DFT results

Within r2SCAN + spin-orbit coupling, electrons in SrAl2O4 (P21) is found to have a Seebeck coefficient at 900 K (doping 1e+18 per cm³) of -530 μV/K, a Seebeck coefficient at 900 K (doping 1e+19 per cm³) of -334 μV/K and a Seebeck coefficient at 900 K (doping 1e+20 per cm³) of -153 μV/K. Within HSE06 + spin-orbit coupling, electrons in ilmenite CdTiO3 (R-3) is found to have a Seebeck coefficient at 900 K (doping 1e+18 per cm³) of -802 μV/K, a Seebeck coefficient at 900 K (doping 1e+19 per cm³) of -604 μV/K, a Seebeck coefficient at 900 K (doping 1e+20 per cm³) of -405 μV/K and a Seebeck coefficient at 900 K (doping 1e+21 per cm³) of -205 μV/K. Conduction electrons in NbNiTe5 (Cmcm) was studied in HSE06 + spin-orbit coupling, where its Seebeck coefficient at 900 K (doping 1e+18 per cm³) equals 0 μV/K, its Seebeck coefficient at 900 K (doping 1e+19 per cm³) equals 0 μV/K, its Seebeck coefficient at 900 K (doping 1e+20 per cm³) equals 1 μV/K and its Seebeck coefficient at 900 K (doping 1e+21 per cm³) equals 0 μV/K. Within r2SCAN + spin-orbit coupling, conduction electrons in Ag2HgGeTe3Se (Cm) (remark: The undoped crystal's own electrons and holes change the coefficient by 10 μV/K or more up to 10¹⁸ per cm³ at 300 K, up to 10¹⁹ at 600 K and up to 10¹⁹ at 900 K, and the second set's often at heavier doping and lower temperature too. Those values hang on the gap, and on giving electrons and holes the same relaxation time. r2SCAN usually makes a gap too narrow. HSE06 gives these bands a gap of 0.38 eV) is found to have a Seebeck coefficient at 900 K (doping 1e+18 per cm³) of -98 μV/K, a Seebeck coefficient at 900 K (doping 1e+19 per cm³) of -132 μV/K and a Seebeck coefficient at 900 K (doping 1e+20 per cm³) of -161 μV/K. Within HSE06 + spin-orbit coupling, mobile holes (h⁺) in Bi10Mo3O24 (C2) (remark: The holes are so heavy that they may hop rather than move in bands, which the calculation assumes) is found to have a Seebeck coefficient at 900 K (doping 1e+18 per cm³) of 819 μV/K, a Seebeck coefficient at 900 K (doping 1e+19 per cm³) of 620 μV/K, a Seebeck coefficient at 900 K (doping 1e+20 per cm³) of 422 μV/K and a Seebeck coefficient at 900 K (doping 1e+21 per cm³) of 223 μV/K. Within HSE06 + spin-orbit coupling, holes in BaMg2Sb2 (P-3m1) is found to have a Seebeck coefficient at 900 K (doping 1e+18 per cm³) of 580 μV/K, a Seebeck coefficient at 900 K (doping 1e+19 per cm³) of 392 μV/K, a Seebeck coefficient at 900 K (doping 1e+20 per cm³) of 208 μV/K and a Seebeck coefficient at 900 K (doping 1e+21 per cm³) of 84 μV/K. Mobile holes (h⁺) in ZnInAlTeSe3 (P1) was studied in HSE06 + spin-orbit coupling, where its Seebeck coefficient at 900 K (doping 1e+18 per cm³) equals 657 μV/K, its Seebeck coefficient at 900 K (doping 1e+19 per cm³) equals 460 μV/K, its Seebeck coefficient at 900 K (doping 1e+20 per cm³) equals 272 μV/K and its Seebeck coefficient at 900 K (doping 1e+21 per cm³) equals 121 μV/K. Within r2SCAN + spin-orbit coupling, conduction electrons in ordered Sn0.5Si0.5F3 (Fm-3m) is found to have a Seebeck coefficient at 900 K (doping 1e+18 per cm³) of -727 μV/K, a Seebeck coefficient at 900 K (doping 1e+19 per cm³) of -528 μV/K, a Seebeck coefficient at 900 K (doping 1e+20 per cm³) of -332 μV/K and a Seebeck coefficient at 900 K (doping 1e+21 per cm³) of -145 μV/K. Within HSE06 + spin-orbit coupling, conduction electrons in Ba3GeO5 (P-43m) is found to have a Seebeck coefficient at 900 K (doping 1e+18 per cm³) of -521 μV/K, a Seebeck coefficient at 900 K (doping 1e+19 per cm³) of -325 μV/K and a Seebeck coefficient at 900 K (doping 1e+20 per cm³) of -145 μV/K. Mobile holes (h⁺) in Nb3TeCl7 (P-3m1) was studied in HSE06 + spin-orbit coupling (remark: The holes are so heavy that they may hop rather than move in bands, which the calculation assumes), where its Seebeck coefficient at 900 K (doping 1e+18 per cm³) equals 729 μV/K, its Seebeck coefficient at 900 K (doping 1e+19 per cm³) equals 572 μV/K, its Seebeck coefficient at 900 K (doping 1e+20 per cm³) equals 374 μV/K and its Seebeck coefficient at 900 K (doping 1e+21 per cm³) equals 173 μV/K. Holes in CaRh2B2 (Fddd) was studied in HSE06 + spin-orbit coupling, where its Seebeck coefficient at 900 K (doping 1e+18 per cm³) equals 13 μV/K, its Seebeck coefficient at 900 K (doping 1e+19 per cm³) equals 13 μV/K, its Seebeck coefficient at 900 K (doping 1e+20 per cm³) equals 15 μV/K and its Seebeck coefficient at 900 K (doping 1e+21 per cm³) equals 33 μV/K. Holes in Li2CdSiS4 (Pmn21) was studied in r2SCAN + spin-orbit coupling, where its Seebeck coefficient at 900 K (doping 1e+18 per cm³) equals 748 μV/K, its Seebeck coefficient at 900 K (doping 1e+19 per cm³) equals 550 μV/K, its Seebeck coefficient at 900 K (doping 1e+20 per cm³) equals 352 μV/K and its Seebeck coefficient at 900 K (doping 1e+21 per cm³) equals 162 μV/K.